Simulation summary

freestanding ZrO₂ membrane with (001) faces and 6 cation layers, derived from the polar oIII polymorph (Pca2_1), polar axis c, with 1 × (NH2⁻ added on the positive face and H⁺ added on the negative face) per 27 Å² cell by one-shot HSE06 on r2SCAN+rVV10 orbitals and geometries (remark: not checked against measurements; sensitive to the arrangement of H; the k-mesh can miss a band edge) => Eea relative to the bulk conduction-band edge (positively polarised face) 0.62 eV, EA (bulk band edge, negative polar face) 1.96 eV
a free-standing (110) film of 4 cation layers cut from α-PbO2-type (Pbcn) TiO2, indexed on a 4.5 × 5.5 × 4.9 Å cell, bare by one-shot HSE06 on r2SCAN+rVV10 orbitals and geometries (remark: not checked against measurements; one-shot gaps come out too wide in this compound; the k-mesh can miss a band edge) => χ (bulk CBM, two-surface average) 3.57 eV
a free-standing (001) film of 6 cation layers cut from polar orthorhombic (Pca21) HfO2, polar axis c, with 2 H2O taken up on each face and 1 × (H⁺ taken off on the positive face and H⁺ added on the negative face) per 26 Å² cell by r2SCAN+rVV10 (remark: not checked against measurements; sensitive to the arrangement of H; the k-mesh can miss a band edge) => Eea relative to the bulk conduction-band edge (positively polarised face) 1.09 eV, EA (bulk band edge, negative polar face) 0.32 eV
a free-standing (100) film of 6 cation layers cut from polar orthorhombic (Pca21) Hf0.5Zr0.5O2, polar axis c, Hf and Zr in alternate planes, at -1.5% biaxial strain, bare by one-shot HSE06 on r2SCAN+rVV10 orbitals and geometries (remark: not checked against measurements; the k-mesh can miss a band edge) => Eea relative to the bulk conduction-band edge (positively polarised face) 2.80 eV, EA (bulk band edge, negative polar face) 3.00 eV